Task: estimate the r²SCAN result for rhombohedral LiScPb$_{2}$O$_{6}$ [R3, rhombohedral] (uniaxial [11$\bar{2}$0] strain of +1.6%).
Answer: cell length c 14.52 Å, calculated density 7.391 g/cc, ⟨d$_{NN}$⟩ 2.091 Å, minimum distance from Li to its nearest neighbors 2.088 Å, distance from Li to its farthest first-shell neighbor 2.386 Å and mean lateral strain ε$_{lat}$ -0.474 %

Task: estimate the PBEsol+D3 result for tetragonal Al$_{3}$P$_{2}$Sb [I$\bar{4}$m2, tetragonal] (-1% equibiaxial strain in (001)).
Answer: calculated minimum vertical band gap 1.110 eV

Q: What does WC give for rhombohedral NaAg$_{2}$TlCl$_{6}$ [R3, rhombohedral]?
A: The bulk modulus B$_{0}$ is 32 GPa.

Task: estimate the HSE result for Ca4SeTe3 [Cmmm].
Answer: calculated band-gap energy 2.3 eV

Q: What does GGA-PBEsol give for monoclinic ordered Mg$_{0.4}$Zn$_{0.6}$Se$_{0.6}$Te$_{0.2}$S$_{0.2}$ [Cm, monoclinic] (remark: doubtful)?
A: The average high-frequency dielectric constant is 6.399 and the direction-averaged n(0) is 2.530.

Q: What does OFR2 give for tetragonal BaGa$_{3}$In [I4mm, tetragonal]?
A: The calculated band-gap energy is 0.0 eV.

Q: What does r²SCAN give for tetragonal perovskite strontium hafnium oxide (-0.75% equibiaxial strain in (110))?
A: The strain energy E$_{s}$ is 1.955 meV per atom and the average in-plane stress (tensile positive) is -3.095 GPa.

Q: What does r²SCAN give for tetragonal NaLaVO$_{4}$ [P4/nmm, tetragonal] (uniaxial ε_[001] = -2.25%, ε$_{⊥}$ = 0) (remark: not the ground state)?
A: The net magnetic moment μ is 0.1 μ_B/atom.

Task: estimate the r²SCAN result for In2AlN3 [P-3m1] (+2.4% biaxial strain in the (0001) plane).
Answer: softest optical mode frequency at q = 0 (negative if unstable) 111.1 cm-1

Q: What does SevenNet-l3i5 (machine-learned potential) give for tetragonal V$_{4}$GaGe [P4/mmm, tetragonal]?
A: The mean atomic volume is 14 Å^3/atom.

Q: What does OFR2 give for TaNi5 [P-62m] (-4.5% uniaxial strain along [0001]) (remark: doubtful: the average over energy may be far from the value at the Fermi level itself, and can even change the other way)?
A: The mean density of states in a window of roughly ±0.2 eV centred on E$_{F}$ is 0.747 states/eV per atom.

Task: estimate the LAK result for tetragonal VReAs [P4/nmm, tetragonal].
Answer: mean density of states in a window of roughly ±0.4 eV centred on E$_{F}$ 0.633 states/eV per atom

Q: What does MACE-MPA-0 (machine-learned potential) give for orthorhombic La$_{2}$Pd$_{3}$ [Immm, orthorhombic] (remark: without LO-TO splitting)?
A: The top zone-centre optical mode is 165 cm-1.

Q: What does Stillinger-Weber (force field) give for trigonal ordered Cd$_{0.75}$Hg$_{0.25}$S$_{0.25}$Te$_{0.75}$ [P3m1, trigonal] (uniaxial [11$\bar{2}$0] strain of -0.5%)?
A: The strain energy E$_{s}$ is 0.140 meV per atom and the uniaxial stress (tension positive) is -0.290 GPa.

Measurements on unstrained TaN (ε, hexagonal, P-62m) find a band gap of 0 eV (a metal, no gap).
Task: estimate the GW (G0W0@HSE06) result for tetragonal TaN (tantalum(III) nitride) [I4$_{1}$md, tetragonal] (+1.6% equibiaxial strain in (001)).
Answer: calculated band-gap energy 1.1 eV

Task: estimate the r²SCAN result for orthorhombic CaCdZn$_{2}$S$_{4}$ [Amm2, orthorhombic].
Answer: calculated density 3.631 g/cc, ⟨d$_{NN}$⟩ 2.416 Å, length of lattice vector a 4.003 Å, lattice parameter b 7.975 Å, cell length c 11.79 Å and mean Ca-site bond distance (CN = 4) 2.644 Å

Task: estimate the HSE06+D3(BJ) result for rhombohedral ZrS$_{2}$ (zirconium disulphide) [R$\bar{3}$m, rhombohedral] (+1% equibiaxial strain in (0001)).
Answer: mean atomic volume 22 Å^3/atom

Task: estimate the r2SCANh result for trigonal LaCuS$_{2}$ [P3m1, trigonal].
Answer: calculated minimum vertical band gap 2.951 eV

Q: What does r2SCAN+D3(BJ)-ATM give for SrCuGe [P63/mmc]?
A: The mean density of states in a window of roughly ±0.2 eV centred on E$_{F}$ is 0.741 states/eV per atom.

Task: estimate the SevenNet-l3i5 (machine-learned potential) result for V4GaSn [P4/mmm] (on the lattice of V4GaGe).
Answer: softest optical mode frequency at q = 0 (negative if unstable) 88.07 cm-1

Q: What does r²SCAN give for tetragonal WMo$_{2}$ [P4/mmm, tetragonal] (constrained to the TaMo$_{2}$ lattice)?
A: The e-ph resistivity at room temperature (I ∥ ab) is 7.401 micro-ohm cm, the phonon-induced electrical resistivity in the c direction at room temperature is 7.674 micro-ohm cm, the dimensionless electron–phonon coupling λ$_{el}$-ph is 0.388 and the mean free path l$_{e}$ of conduction electrons at room temperature is 11.85 nm.

Q: What does TM give for tetragonal Sc$_{2}$AlN$_{3}$ [I4/mmm, tetragonal] (+1% equibiaxial strain in (001))?
A: The strain energy E$_{s}$ is 2.452 meV per atom and the average in-plane stress (tensile positive) is 4.042 GPa.

Q: What does HSE give for tetragonal K$_{3}$OCl [P4/mbm, tetragonal]?
A: The calculated band-gap energy is 2.3 eV.

Q: What does r²SCAN give for cubic TiNH [F$\bar{4}$3m, cubic] (remark: doubtful)?
A: The softest optical mode frequency at q = 0 (negative if unstable) is 63.11 cm-1.

Q: What does GGA-PBEsol give for rhombohedral BaHfP$_{2}$ [R$\bar{3}$m, rhombohedral]?
A: The mean atomic volume is 24 Å^3/atom.

Measurements on Ga2O3 (C2/m) find a highest zone-centre phonon of 763 cm⁻¹ (β, 298 K, Ag(10), highest Raman-active mode).
Q: What does r²SCAN give for beta-Ga2O3 [C2/m] (remark: without LO-TO splitting)?
A: The top zone-centre optical mode is 761 cm-1.

Q: What does r²SCAN give for monoclinic KRbLaYTe$_{4}$ [P2/m, monoclinic]?
A: The avg. distance from Te to its 6 NNs is 3.403 Å.

Task: estimate the r2SCAN+rVV10 result for monoclinic Zn$_{3}$CdHg$_{2}$Se$_{4}$Te$_{2}$ [Cm, monoclinic].
Answer: formation energy per atom -0.5 eV atom⁻¹

Task: estimate the OFR2 result for rhombohedral Hf$_{2}$Ta$_{3}$Rh [R$\bar{3}$m, rhombohedral].
Answer: formation energy per atom -0.3 eV atom⁻¹

Q: What does EAM (force field) give for cubic Pt$_{7}$Mg [Fm$\bar{3}$m, cubic]?
A: The mean atomic volume is 15 Å^3/atom.

Q: What does MACE-MPA-0 (machine-learned potential) give for monoclinic Ge$_{2}$BiGaTe$_{5}$ [Cm, monoclinic]?
A: The mean atomic volume is 33 Å^3/atom.

Q: What does RPA@r2SCAN give for hexagonal ZrVB$_{4}$ [P6/mmm, hexagonal]?
A: The formation energy per atom is -0.8 eV atom⁻¹.